rock-salt PbSe (space group Fm-3m), (001) surface, 18.3 Å film by LDA → EA 4.05 eV; vs measured: PbSe (Fm-3m): electron affinity = 4.2 eV